Compound, Symmetry, System, Method, Remark, Result
HF/HCl-driven aqueous cleavage of the Si-O bond in the SiO_xN_y model cluster Si(NH₂)₂(OH)-OSiH₃, -, "3 further explicit waters, etchant at 1 mol/L, its parts already together, associative path", LC-ωPBE-D3(BJ)/SMD//B3LYP-D4, "this method missed its lab check; in ωB97M-V/SMD it lies below a neighboring minimum, so is no barrier from that side", "Gibbs energy of the second transition state relative to the separated reactants (H transfer, 25 °C) -45.8 kJ/mol; Gibbs energy of the fifth transition state relative to the separated reactants (H transfer, 25 °C) -92.6 kJ/mol; Gibbs energy of the sixth transition state relative to the separated reactants (H transfer, 25 °C) -82.5 kJ/mol"
MgO, Fm3̄m, "Ag atom occupying a Mg lattice site, net spin 2 μB at charge +1 and 1 μB at charge 0", DD-r²SCAN, "such barriers missed their lab check, and real ones can be far lower", classical capture barrier from the configuration-coordinate curves (hole capture at charge 0) 0.49 eV; Marcus capture barrier (hole capture at charge 0) 0.36 eV
heavily P-doped ZnO (P6₃mc) at a doping level of 5.9×10²⁰ cm⁻³ (1.39% of Zn replaced), -, "periodic array of neutral dopants, at the undoped r2SCAN lattice, site symmetry 3m, no spin-orbit coupling", TASK on r²SCAN geometries, not checked against measurements, shift on doping of the lowest level into which the valence band edge splits -0.319 eV; spectral weight of the lowest level into which the valence band edge splits 19 %; shift on doping of the second-lowest level into which the valence band edge splits 0.120 eV; spectral weight of the second-lowest level into which the valence band edge splits 68 %
zinc-blende GaP, F4̄3m, "complex of the H interstitial and an O atom occupying a P lattice site, charge 0, atom: Ga with 1 O at 1.99 Å and 3 P at 2.34 to 2.40 Å, 2.0 Å from the defect", r2SCAN, -, Bader charge of Ga (ground state) 1.02 e; change in the Bader charge of Ga (from the perfect crystal) 0.22 e
reaction of HF with TaO(OH)₂–OTaO(OH)₂ (model compound for Ta₂O₅) that cleaves the Ta–O linkage in aqueous solution, -, "1 further explicit water, etchant at 1 mol/L, a path on which the metal first binds the new group", ωB97M-V/SMD//B3LYP-D4, "this method missed its lab check; the metal has fewer neighbors than in many solids, so may react far more easily than its film; the metal may hold too few waters; ωB97M-V's barriers on metals are below measured ones; forms with a further bridge, which can be much lower, were left out", "Gibbs energy barrier at 25 °C (largest rise from the reactants or any minimum reached first) 58.3 kJ/mol; log10 of the Eyring rate per bond in s⁻¹ (25 °C, 1 mol/L of etchant) 2.6"
amorphous In-Zn mixed oxide with a molar In-to-Zn ratio of 1:5, -, "O atom (bonded to 1 In and 3 Zn; 2.70 Å from the defect) at an O vacancy (charge +2; the missing O was bonded to 4 Zn; nearest metals Zn at 2.1 Å, Zn at 2.4 Å, Zn at 2.5 Å, Zn at 3.1 Å and Zn at 3.2 Å)", HSE06 on r²SCAN geometries, such values missed their lab check; a learned potential made the glass; includes a lasting rearrangement of the glass, quadrupole coupling C_Q of ¹⁷O 3.23 MHz
wurtzite AlN co-doped with Mg (16.7% of cation sites) and Sn (16.7% of cation sites), -, "stress-free, one quasi-random Al32Mg8Sn8N48 cell, lowest unconstrained path found for polarization reversal in 48 formula units", r2SCAN, not checked against measurements, switching barrier 71.8 meV per formula unit
amorphous Si₄₂C₁₀O₆₄ cell representing H-free SiOC with 9 at.% C, -, "reaction Si-C + CH3OH → Si-OCH3 + H-C of one molecule with one Si-C bond, at one 1.94 Å bond picked for a low transition state, with the attacked Si bonded to 3 O and 1 C, and the leaving C to 4 Si at angles of 106°, 110° and 114° to the bond", PBE0-D3(BJ) on r²SCAN+rVV10 geometries, "barely checked against measurements; the glass is a bond-switching model; probably about 0.2 eV too low, to judge by coupled cluster on molecules", transition-state energy (relative to the free gas and the empty glass) 0.29 eV; activation barrier (from the molecule's lowest state beside the bond) 0.94 eV
splitting of the silicon–hydrogen bond of Si(SiH₃)₃–H (a cluster mimicking silicon) by HF dissolved in water, -, "4 further explicit waters, etchant at 1 mol/L, associative path", ωB97M-V/SMD//B3LYP-D4, this method missed its lab check, electronic energy of the reactant complex relative to the separated reactants -21.8 kJ/mol; electronic energy of the intermediate relative to the separated reactants (adduct) 24.3 kJ/mol; electronic energy of the second transition state relative to the separated reactants (Si-H breaks and H transfer) 41.6 kJ/mol; electronic energy of the product complex relative to the separated reactants -61.7 kJ/mol
the gas-phase reaction Al(OAc)3 → Al(OAc)2 + OAc, -, -, a collision-limit estimate on ωB97M(2)//PBE0-D3(BJ), not checked against measurements, log10 of an upper bound on the high-pressure rate constant in s⁻¹ (200 °C) -43.6; log10 of an upper bound on the high-pressure rate constant in s⁻¹ (300 °C) -32.4; log10 of an upper bound on the high-pressure rate constant in s⁻¹ (400 °C) -24.5
CH₃CH₂OH* + Cl* → CH₃CH₂O* + HCl* on Mo(110) (8.0 Cl/nm² precoverage), -, 1.12 nm² cell, rev-vdW-DF2, "this method missed its lab check on clean surfaces' barriers; the barrier may be too high, as the path starts above the reactants' lowest state; the layer rearranges into a higher form than its reference, and a lower one may exist; it binds differently on the clean surface", "energy of the transition state less that on the clean surface, both relative to the gas 1.49 eV"
TiSi₂, P6₂22, "C40 structure, in tension along [0001], other stresses relaxed", r2SCAN, past the first instability in r2SCAN, "transverse strain (perpendicular to the load and to [2-1-10], at 12.5% tensile strain) -0.8 %; transverse strain (perpendicular to the load and to [2-1-10], at 15% tensile strain) -0.9 %; transverse strain (perpendicular to the load and to [2-1-10], at 17.5% tensile strain) -1.0 %; transverse strain (perpendicular to the load and to [2-1-10], at 20% tensile strain) -1.3 %; transverse strain (perpendicular to the load and to [2-1-10], at 22.5% tensile strain) -1.5 %; transverse strain (perpendicular to the load and to [2-1-10], at 25% tensile strain) -1.8 %"
a 4-atom In cluster on bare RuO2(110), -, unreacted with the surface, PBEsol, the same calculation in r2SCAN+rVV10 missed its lab check; the slab's magnetism may be an artefact, energy of the heaped or upright form less the flat-lying form 0.48 eV
α-cristobalite SiO₂(101) with a single-silanol density of 4.9 nm⁻², -, "band of the O-H stretch of hydrogen-bonded OH bonded to Si (one mode per cell) at the reacting site after the step O-Ru(C5H5)* + H2O + H2O → O-Ru(OH)* + CpH + H2O (earlier: RuCp2 binds at O-H and loses Cp as CpH), 1.6 nm² cell", r²SCAN+rVV10, the product may have lower forms, mean length of the stretching bonds 0.986 Å; Cartesian force constant between the bond's two atoms (along the bond) 38.5 eV/Å²; hydrogen-bond length from H to O 1.74 Å
otherwise clean Si(001)-2×1 with an in-plane strain of −3.0%, -, "reaction SiH2Cl* → SiH2* + Cl* (decomposition of an adsorbed fragment; the group's Cl moves to a surface Si atom that is three or more bonds from its site, and its Si atom bonds to a surface Si atom that is two bonds from its site) at the two atoms of one dimer (Si-SiH2Cl and Si-Cl), 2.22 nm² cell", transition-state theory on HSE06-D3(BJ)//r²SCAN+rVV10, "r2SCAN+rVV10 missed its lab check on barriers; a state with two lone dangling bonds may have a lower, spin-polarized form; the reference surface relaxed to a lower form", log10 of the rate constant of crossing the barrier in s⁻¹ (400 °C) 9.1; log10 of the rate constant of crossing the barrier in s⁻¹ (600 °C) 9.7; log10 of the rate constant of crossing the barrier in s⁻¹ (800 °C) 10.0; log10 of the rate constant of crossing the barrier in s⁻¹ (1000 °C) 10.3
polar o-phase of Hf₀.₅Zr₀.₅O₂ (Pca2₁), -, "(011) film at -2% biaxial strain, one quasi-random Hf16Zr16O64 cell, lowest unconstrained path found for polarization reversal in 32 formula units", r2SCAN, not checked against measurements; the path passes a structure below both polar states, switching barrier 23.2 meV per formula unit
the reaction Al(C2H5)(dmap)* → Al(C2H5)* + dmap* on Al-terminated NiAl(100), -, dmap: 1-dimethylamino-2-propoxide, RPBE//rev-vdW-DF2, this method puts whole depositions too far uphill, reaction energy (each species adsorbed separately) -0.59 eV
amorphous InGaZnO_x (In/Ga/Zn molar ratio 1/3/2), -, "O atom (bonded to 2 Ga and 1 Zn; 3.95 Å from the defect) at interstitial H (charge +1; as a hydroxyl; nearest metals Zn at 2.3 Å, Ga at 2.3 Å, Zn at 2.8 Å, Ga at 2.9 Å and Ga at 3.0 Å)", HSE06 on r²SCAN geometries, such values missed their lab check; a learned potential made the glass; includes a lasting rearrangement of the glass, quadrupole coupling C_Q of ¹⁷O -3.64 MHz
"bare, distorted (100) surface of cubic TaN", -, "surface Ta atom (bonded to 5 N, and to C of the adsorbate; 0.5 Å below the adsorbate-free surface's top heavy atom; one of 2 alike) beside intact adsorbed Ru(EtCp)2, coverage 0.65 per nm²", r²SCAN ΔSCF on r²SCAN+rVV10 geometries, "its lab check passed, but had no case like this; the thin slab distorts; the surface is metastable, as it has a lower form; a lower magnetic state wasn't used; partly dissociated, with a bond stretched by over 18%; the slab is probably too thin, so it may be 0.4 eV off; its calibration, in a metal, may not carry over; a bond of the surface opens", "core-level Ta 4f7/2 binding energy (from the Fermi level, calibrated to one measured line) 23.94 eV"
aluminum–ligand bond scission Al(N(CH₃)₂)F₂* → AlF₂* + N(CH₃)₂* on Al/Ru-terminated RuAl(110), -, -, RPBE//rev-vdW-DF2, this method puts whole depositions too far uphill, reaction energy (each species adsorbed separately) 0.55 eV
monoclinic ZrO₂, P2₁/c, "complex of a Ta atom occupying a Zr lattice site and a La atom occupying a Zr lattice site, charge +1, spin 1/2, about C1 symmetry, nucleus: O with 1 Ta at 2.02 Å, 1 Zr at 2.08 Å, 1 O at 2.09 Å and 1 La at 2.40 Å, 2.09 Å from the atom with the most spin", HSE06, "a lower, rearranged state exists", principal ¹⁷O hyperfine value (smallest in size) 6.84 MHz; principal ¹⁷O hyperfine value (middle in size) 7.67 MHz; principal ¹⁷O hyperfine value (largest in size) -189 MHz; core-polarization part of the isotropic ¹⁷O hyperfine coupling 56.5 MHz
amorphous form of Ga₂O₃, -, "Ga atom (bonded to 4 O; 2.70 Å from the defect) at interstitial H (charge -1; as a hydroxyl; nearest metals Ga at 2.5 Å, Ga at 2.5 Å, Ga at 2.7 Å, Ga at 3.2 Å and Ga at 3.2 Å)", r2SCAN, "not checked against measurements; a learned potential made the glass; metals trap two of the electrons; without the cell's charged background, about 0.2 eV higher per unit of positive charge; with the core hole its sign may differ", initial-state Ga 1s binding-energy shift (relative to its element's mean in the defect-free film) -0.40 eV; initial-state Ga 1s binding-energy shift (relative to the same atom without the defect) -0.26 eV
Ru(CH2CHCHCH2)(PhEt) adsorbed on Ru(0001), -, PhEt: ethylbenzene, detailed balance with unit sticking on RPBE//rev-vdW-DF2, the same calculation in rev-vdW-DF2 missed its lab check on binding energies; a bond is so stretched that an adsorbate may be little more than its pieces, log10 of the desorption rate constant in s⁻¹ (200 °C) 9.5; log10 of the desorption rate constant in s⁻¹ (300 °C) 10.9; log10 of the desorption rate constant in s⁻¹ (400 °C) 11.9
amorphous In-Ga oxide (In:Ga = 3:1), -, "O atom (bonded to 3 In and 1 Ga at 1.98 to 2.18 Å), defect-free, quenched sample 8", HSE06 on r²SCAN geometries, such values missed their lab check; a learned potential made the glass, quadrupole coupling C_Q of ¹⁷O -1.05 MHz
"Be-doped 3C-SiC (F-43m, 7.6×10²⁰ cm⁻³, 1.56% of Si sites substituted)", -, "periodic array of neutral dopants, at the undoped r2SCAN lattice, site symmetry 3m, no spin-orbit coupling", r2SCAN, "not checked against measurements; another form is close in energy, and other methods may prefer it", calculated mean energy of the minority-spin impurity band in the gap (above the valence band edge) 0.73 eV; calculated bottom of the minority-spin impurity band in the gap (above the valence band edge) 0.57 eV; calculated top of the minority-spin impurity band in the gap (above the valence band edge) 0.91 eV; filling of the minority-spin impurity band in the gap 0.0 %; share on Be of the minority-spin impurity band in the gap 7 %; share on Be's neighbors of the minority-spin impurity band in the gap 47 %
atomic H adsorbed on Ir(211) precovered with 1.6 hfac per nm², -, "1.82 nm² cell, hfac: hexafluoroacetylacetonate", rev-vdW-DF2, this method missed its lab check on clean surfaces, formation energy (against H2(g)) -0.73 eV
ZnEt2 adsorbed on β-Si3N4(0001) with 6.0 Si-H and 6.0 NH per nm², -, "coverage 0.67 per nm², intact", r²SCAN+rVV10, -, shortest nonbonded distance from adsorbate Zn to surface H 2.26 Å; largest change in Zn-C bond length on adsorption 0.014 Å
α-Al2O3, R-3c, "Ge on Al's site next to a vacancy of O, net spin 0 μB at charge +1 and 1 μB at charge 0", HISS, such values missed their lab check, "relaxation energy (charge +1, from the geometry of charge 0) 1.42 eV; Huang Rhys factor (charge +1, from the geometry of charge 0) 21; effective phonon energy (charge +1, along the +1/0 configuration coordinate) 60 meV; relaxation energy (charge 0, from the geometry of charge +1) 1.48 eV; Huang Rhys factor (charge 0, from the geometry of charge +1) 22; effective phonon energy (charge 0, along the +1/0 configuration coordinate) 58 meV"
normal spinel MgAl₂O₄, -, Li atom occupying an Al lattice site, DD-RSH-CAM, the host's gap may be too wide, transition level above valence band (+2/+1) 1.26 eV; transition level below conduction band (+2/+1) 7.97 eV; transition level above valence band (+1/0) 2.03 eV; transition level below conduction band (+1/0) 7.21 eV; transition level above valence band (0/-1) 3.13 eV; transition level below conduction band (0/-1) 6.10 eV
rhombohedral BaTiO3, R3m, "Sc on Ti's site, with the pure elements as reservoirs", rev-vdW-DF2 with HSE06 band edges, not checked against measurements, formation energy with Fermi level in mid gap 0.19 eV; most stable charge with Fermi level in mid gap -1 e
ferroelectric orthorhombic HfO₂, -, "complex of a Mg atom occupying a Hf lattice site and a Mg atom occupying a Hf lattice site, charge -1, spin 1/2, about C1 symmetry, nucleus: Mg with 7 O at 1.95 to 2.35 Å, part of the defect, 2.06 Å from the atom with the most spin", r²SCAN on HSE06 geometries, "this charge is never the stable one; the electron may be partly the host's own; the sign means little, as η is near 1", quadrupole coupling eQVzz/h of ²⁵Mg 6.18 MHz
2H-WS₂, P6₃/mmc, "complex of a W vacancy and a C atom occupying a S lattice site, 2H polytype, at the measured lattice, charge -2, C1 symmetry", PBEsol, -, mean distance from C to 2 S neighbours (for the defect's C) 1.797 Å